compound; space group; case; method; remark; result
CoPdGe2Si2; R3m; (11-20) surface plane, 7.9 Å thick layer; DFT-PBEsol; -; DOS within ~0.2 eV of EF 0.465 states/eV per atom
La4Ag2O; I4/mmm; (001) surface plane, 15.1 Å thick layer; WC; -; DOS within ~0.2 eV of EF 0.921 states/eV per atom
Au2Cu3Al2; -; slab model of the (001) surface, slab thickness of about 13 Å, indexed in the ordered cell, Al atoms nearest the surface replaced with Ga; DFT-HSE06; -; DOS within ~0.2 eV of EF 0.310 states/eV per atom
Hf5MnRh4; P4/mmm; -; DFT-HSE06; doubtful; DOS within ~0.2 eV of EF 0.619 states/eV per atom
RhNi4Al5; P4/mmm; (110) surface, 8.2 Å film; HSE03; -; DOS within ~0.2 eV of EF 0.386 states/eV per atom
La3Ni2Si3; Cmcm; (010) surface plane, 10.9 Å thick layer; DFT-HSE06; -; DOS within ~0.2 eV of EF 0.402 states/eV per atom
Sr2NiCu; R3m; -; DFT-HSE06; -; "DOS within ~0.2 eV of EF 0.616 states/eV per atom; average vF 5.373 10⁵ m/s"
LaZr2Ga2; I4/mmm; (100) surface plane, 8.5 Å thick layer; r2SCAN+SOC; -; DOS within ~0.2 eV of EF 1.339 states/eV per atom